DFT results

Formula	Case	Functional	Remark	Ga 2p core-level binding energy shift relative to the Ga average in the defect-free film [eV]
amorphous InGaZnO<sub>4</sub> (a-InGaZnO<sub>4</sub>)	Ga atom (neighbours O at 1.80, 1.88 and 1.90 Å; H at 1.58 Å; nearest metal Zn at 3.23 Å; 1.58 Å from the defect) at an O vacancy holding one H (charge -1; as H on metal; the missing O was bonded to 2 Ga and 1 Zn; nearest metals Zn at 1.6 Å, Ga at 1.8 Å, Ga at 1.9 Å, Zn at 3.2 Å and In at 3.3 Å)	HSE06 ΔSCF on r²SCAN geometries	not checked against measurements; a learned potential made the glass; it may ionize in a larger cell; metals trap two of the electrons, and in HSE06 such forms are almost never as stable as charge +1; without the cell's charged background, about 0.2 eV higher per unit of positive charge	-0.13